hydrogen-terminated germanium (111) with one Ge-H bond per top-layer atom, etch step (*Ge)GeF3 + H2O(g) → *GeH + GeF3(OH)(g) (H2O breaking the last Ge-Ge back bond), periodic slab with a lateral area of 1.25 nm² | r²SCAN+rVV10 | Ge-O distance at the transition state (a bond that the reaction forms): 1.87 Å | Ge-H distance at the transition state (a bond that the reaction forms): 1.81 Å | O-H distance at the transition state (a bond that the reaction breaks): 1.30 Å | Ge-Ge distance at the transition state (a bond that the reaction breaks): 2.86 Å | lower bound on the transition state's imaginary frequency: 1216 cm-1
AlH(CH3)2Cl adsorbed on Al/Cu-terminated η2-CuAl(001) (axes b < c < a) | r²SCAN+rVV10//rev-vdW-DF2 (remark: the same calculation in rev-vdW-DF2 missed its lab check) | formation energy (against Al(s), CH4(g), HCl(g) and H2(g)): -1.76 eV
fluorinated α-Al2O3(0001), with 10.2 F per nm², reaction Al(acac)* + F* + Sn(acac)2(g) → Al(acac)2* + SnF(acac)(g) at a top Al atom (originally bonded to 3 F and 3 O), in a rebuilt form of the surface, 1.37 nm² cell | ωB97M-V//r²SCAN+rVV10 (remark: not checked against measurements; crowded by its periodic images; the surface has many rebuilt forms, and lower ones may exist) | reaction energy of the ligand's uptake: -0.77 eV
wurtzite AlN with Nd on 4.17% of the cation sites, stress-free, one quasi-random Al46Nd2N48 cell, uniform polarization reversal through the layered hexagonal structure | DFT (LDA) (remark: the same calculation in r2SCAN+rVV10 missed its lab check; real films switch at far lower fields) | intrinsic coercive field from the path's steepest slope (forward): 28.3 MV/cm | intrinsic coercive field from the path's steepest slope (backward): 28.2 MV/cm
bilayer of H-MoSTe (Te-Mo-S from the bottom) on H-MoSTe (S-Mo-Te from the bottom) sliding from AbA BcB to AbA CaC stacking, stacking notation starts at the bottom, capitals mark anions | DFT (LDA) (remark: the same calculation in r2SCAN+rVV10 missed its lab check) | width of a shear domain wall (Frenkel-Kontorova model): 3.93 nm
reaction Ni(acac)2* → Ni(CH3C(O)CC(CH3)O)(acac)* + H* on Al/Ni-terminated NiAl(110) precovered with 11.0 H per nm², 1.64 nm² cell, acac: acetylacetonate | RPBE//rev-vdW-DF2 (remark: the reactant is unbound in this method, so this means little) | activation barrier from the adsorbed reactant: 2.92 eV
the reaction Ir(CH2CHCH2)3* → Ir(CH2CHCH2)2(CH2CCH2)* + H* on Ir(211) precovered with 5.5 H per nm², 1.82 nm² cell | r²SCAN+rVV10//rev-vdW-DF2 (remark: the same calculation in rev-vdW-DF2 missed its lab check on clean surfaces' barriers) | activation barrier from the adsorbed reactant: 0.91 eV | energy of the transition state less that on the clean surface, both relative to the gas: 1.59 eV
C on N's site with added H near the interface of pseudomorphic Al0.25Ga0.75N on GaN(0001), 3.6 Å into the Al0.25Ga0.75N from interface 1, the Ga face, (0001), of GaN against Al0.25Ga0.75N | hybrid DFT (HSE06) (remark: one site in one model; not checked against measurements) | passivation reaction energy (negative if exothermic) exchanging atoms with H2 molecules (Fermi level at mid-gap of GaN): -0.46 eV
amorphous multicomponent oxide with In, Ga and Zn cations in a mole ratio of 5:1:6, O atom (neighbours Zn at 1.96 Å (which has 4 O), Zn at 1.98 Å (4 O), Zn at 2.03 Å (4 O), In at 2.20 Å (5 O); 2.44 Å from the defect) at an O vacancy (charge 0; the missing O was bonded to 2 In and 2 Zn; nearest metals In at 1.6 Å, In at 1.9 Å, Zn at 2.3 Å, Zn at 2.7 Å and Zn at 2.9 Å), 1 eV smearing, energy calibration from the experimental ZnO peak position | LAK with a full core hole on r²SCAN geometries (remark: such values missed their lab check; a learned potential made the glass) | onset of the O K-edge absorption (where the cross-section reaches 0.25 Mb): 532.04 eV | centroid of the O K-edge absorption (over 528 to 548 eV): 538.22 eV | peak energy of the O K-edge absorption (the only peak): 534.3 eV
charge-compensated Mg-doped tetragonal Hf₀.₅Zr₀.₅O₂ (P42/nmc) with Mg on 6.25% of cation sites and vacancies on 3.12% of O sites, polar-phase (111) in-plane lattice, ε∥ = -2%, this phase in its lowest-energy epitaxial orientation, single quasirandom Hf₁₅Zr₁₅Mg₂O₆₂ supercell | DFT-PBEsol (remark: not checked against measurements; the tetragonal cell is distorted, and is tetragonal only on average) | shortest edge of the pseudocubic cell: 5.063 Å | middle edge of the pseudocubic cell: 5.084 Å | longest edge of the pseudocubic cell: 5.150 Å
third intermediate in the aqueous cleavage of the Si-N bond of Si(NH2)(OH)2-NH2 (a cluster model of silicon nitride) by HF with HCl, 3 further explicit waters, etchant at 1 mol/L, its parts already together, associative path; at this point: adduct | ωB97M-V/SMD//B3LYP-D4 | Si-N Wiberg bond order (bond to the leaving group): 0.47 | intrinsic atomic orbital charge on the central Si: 1.90 e | intrinsic atomic orbital charge on the leaving N: -0.77 e | Si-F Wiberg bond order (new bond): 0.58
layered perovskite Sr₅Ti₄O₁₃ (Ruddlesden-Popper) with 1 K in place of Sr and 1 Ta in place of Ti for every 2 formula units, most stable configuration found, zero-stress relaxation, SG C2, axes a ≤ b as in the ideal Ruddlesden-Popper cell | DFT (LDA) (remark: the same calculation in r2SCAN+rVV10 missed its lab check; the cell is polar, so this may be a frozen ferroelectric's response) | soft-mode frequency along a: 118 cm-1 | soft-mode frequency along b: 105 cm-1 | soft-mode frequency along c: 233 cm-1 | soft-mode share of the ionic permittivity along a: 0.34 | soft-mode share of the ionic permittivity along b: 0.14 | soft-mode share of the ionic permittivity along c: 0.12